t-ZrO2:Ca (P42/nmc) with 3.12% Ca on the cation sublattice and 1.56% charge-compensating V_O on the O sublattice, clamped to the polar phase's (111) plane at -3% biaxial strain, in its own lowest orientation, one quasi-random Zr31CaO63 cell | r2SCAN+rVV10 (remark: not checked against measurements; the tetragonal cell is distorted, and is tetragonal only on average) | mean optical permittivity: 4.89
F on O's site in amorphous Ga-Zn oxide (Ga:Zn = 1:1), at an O site originally bonded to Ga at 1.83 Å, Ga at 1.88 Å, Zn at 1.99 Å | HSE06 (remark: a learned potential made the glass; not checked against measurements; one site in one model) | reaction energy of filling the O vacancy (negative if favourable) (from ½F2, charge 0 when empty and +1 when filled, Fermi level at the conduction band minimum): -3.90 eV | reaction energy of filling the O vacancy (negative if favourable) (from ½F2, charge +2 when empty and +1 when filled, Fermi level at the conduction band minimum): -5.30 eV